Calculated properties

Task: estimate the r²SCAN result for LuC in Fm-3m, No. 225.
Answer: root mean square Fermi velocity 6.62 10⁵ m/s, plasma frequency along the a axis 7.16 eV, plasma frequency for light polarized along b 7.16 eV and Drude plasma frequency for E ∥ c 7.16 eV

Q: What does r²SCAN give for NbMo in Pm-3m, No. 221?
A: The root mean square Fermi velocity is 9.02 10⁵ m/s, the plasma frequency along the a axis is 8.41 eV, the plasma frequency for light polarized along b is 8.41 eV and the Drude plasma frequency for E ∥ c is 8.41 eV.

Task: estimate the r²SCAN result for anti-CdI2-type dititanium oxide in P-3m1, No. 164.
Answer: root mean square Fermi velocity 4.68 10⁵ m/s, plasma frequency along the a axis 3.17 eV, plasma frequency for light polarized along b 3.17 eV and Drude plasma frequency for E ∥ c 4.87 eV

Task: estimate the r²SCAN result for InNb2O4F2 in I41/amd, No. 141.
Answer: root mean square Fermi velocity 2.41 10⁵ m/s

Q: What does r²SCAN give for Sn4SbTe7 in P-3m1, No. 164?
A: The root mean square Fermi velocity is 4.76 10⁵ m/s, the plasma frequency along the a axis is 2.82 eV, the plasma frequency for light polarized along b is 2.82 eV and the Drude plasma frequency for E ∥ c is 2.94 eV.

Q: What does r²SCAN give for ZnAl4 in R-3m?
A: The root mean square Fermi velocity is 14.30 10⁵ m/s, the plasma frequency along the a axis is 10.68 eV, the plasma frequency for light polarized along b is 10.68 eV and the Drude plasma frequency for E ∥ c is 10.48 eV.

Q: What does r²SCAN give for Ti5Pt3 in P63/mcm, No. 193?
A: The root mean square Fermi velocity is 1.90 10⁵ m/s, the plasma frequency along the a axis is 1.76 eV, the plasma frequency for light polarized along b is 1.76 eV and the Drude plasma frequency for E ∥ c is 2.00 eV.

Q: What does r²SCAN give for AgZn3 in Pm-3m, No. 221?
A: The root mean square Fermi velocity is 13.98 10⁵ m/s, the plasma frequency along the a axis is 9.41 eV, the plasma frequency for light polarized along b is 9.41 eV and the Drude plasma frequency for E ∥ c is 9.41 eV.

Q: What does r²SCAN give for Ba3Ir in Cmcm?
A: The root mean square Fermi velocity is 3.57 10⁵ m/s, the plasma frequency along the a axis is 3.47 eV, the plasma frequency for light polarized along b is 1.89 eV and the Drude plasma frequency for E ∥ c is 2.20 eV.

Task: estimate the r²SCAN result for PbTaS3 in Pnma.
Answer: root mean square Fermi velocity 3.09 10⁵ m/s, plasma frequency along the a axis 0.64 eV, plasma frequency for light polarized along b 3.56 eV and Drude plasma frequency for E ∥ c 0.87 eV

Q: What does r²SCAN give for W2MnB2 in P4/mbm?
A: The root mean square Fermi velocity is 4.62 10⁵ m/s, the plasma frequency along the a axis is 4.28 eV, the plasma frequency for light polarized along b is 4.28 eV and the Drude plasma frequency for E ∥ c is 3.66 eV.

Task: estimate the r²SCAN result for PaOsGe in Pnma.
Answer: root mean square Fermi velocity 2.12 10⁵ m/s

Q: What does r²SCAN give for Ba2BiCdO6 in I4/m, No. 87?
A: The root mean square Fermi velocity is 3.08 10⁵ m/s, the plasma frequency along the a axis is 2.51 eV, the plasma frequency for light polarized along b is 2.51 eV and the Drude plasma frequency for E ∥ c is 2.55 eV.

Task: estimate the r²SCAN result for Ba2BiMgO6 in Fm-3m, No. 225.
Answer: root mean square Fermi velocity 1.43 10⁵ m/s, plasma frequency along the a axis 1.52 eV, plasma frequency for light polarized along b 1.52 eV and Drude plasma frequency for E ∥ c 1.52 eV

Task: estimate the r²SCAN result for Zn2GaAl in P4/mmm, No. 123.
Answer: root mean square Fermi velocity 16.56 10⁵ m/s, plasma frequency along the a axis 11.88 eV, plasma frequency for light polarized along b 11.88 eV and Drude plasma frequency for E ∥ c 11.27 eV

Task: estimate the r²SCAN result for ScHfTe3 in Imm2, No. 44.
Answer: root mean square Fermi velocity 5.26 10⁵ m/s, plasma frequency along the a axis 3.92 eV, plasma frequency for light polarized along b 3.41 eV and Drude plasma frequency for E ∥ c 2.21 eV

Q: What does r²SCAN give for Ba3Ca4Ru in C2/m, No. 12?
A: The root mean square Fermi velocity is 2.04 10⁵ m/s, the plasma frequency along the a axis is 1.35 eV, the plasma frequency for light polarized along b is 1.62 eV and the Drude plasma frequency for E ∥ c is 1.06 eV.

Task: estimate the r²SCAN result for WOs in Pmma, No. 51.
Answer: root mean square Fermi velocity 4.86 10⁵ m/s, plasma frequency along the a axis 6.73 eV, plasma frequency for light polarized along b 6.30 eV and Drude plasma frequency for E ∥ c 6.03 eV

Q: What does r²SCAN give for A15 Ti3Au?
A: The root mean square Fermi velocity is 2.19 10⁵ m/s, the plasma frequency along the a axis is 2.56 eV, the plasma frequency for light polarized along b is 2.56 eV and the Drude plasma frequency for E ∥ c is 2.56 eV.

Q: What does r²SCAN give for Al4Si in R-3m?
A: The root mean square Fermi velocity is 14.26 10⁵ m/s, the plasma frequency along the a axis is 11.17 eV, the plasma frequency for light polarized along b is 11.17 eV and the Drude plasma frequency for E ∥ c is 11.00 eV.

Task: estimate the r²SCAN result for TiGa3 in I4/mmm, No. 139.
Answer: root mean square Fermi velocity 6.37 10⁵ m/s, plasma frequency along the a axis 4.74 eV, plasma frequency for light polarized along b 4.74 eV and Drude plasma frequency for E ∥ c 3.14 eV

Task: estimate the r²SCAN result for Ag5Zn4Al in R-3m.
Answer: root mean square Fermi velocity 14.55 10⁵ m/s, plasma frequency along the a axis 8.97 eV, plasma frequency for light polarized along b 8.97 eV and Drude plasma frequency for E ∥ c 8.50 eV

Task: estimate the r²SCAN result for Ta3NbC4 in Pm-3m, No. 221.
Answer: root mean square Fermi velocity 9.22 10⁵ m/s, plasma frequency along the a axis 7.94 eV, plasma frequency for light polarized along b 7.94 eV and Drude plasma frequency for E ∥ c 7.94 eV

Q: What does r²SCAN give for AgZn2Al in Pmm2, No. 25?
A: The root mean square Fermi velocity is 11.09 10⁵ m/s, the plasma frequency along the a axis is 6.90 eV, the plasma frequency for light polarized along b is 7.65 eV and the Drude plasma frequency for E ∥ c is 6.40 eV.